Calculated properties

Task: estimate the rev-vdW-DF2 result for solid Ni(C14H14) (C14H14 has SMILES C(=CCc1cc[cH-]c1)Cc1cc[cH-]c1) (molecular crystal, space group P21/c, 8 formula units per primitive cell).
Answer: mean Ni-C bond length 2.169 Å, shortest intermolecular C-H contact 2.64 Å, shortest intermolecular H-H contact 2.23 Å, shortest intermolecular C-C contact 3.46 Å and shortest intermolecular Ni-C contact 4.09 Å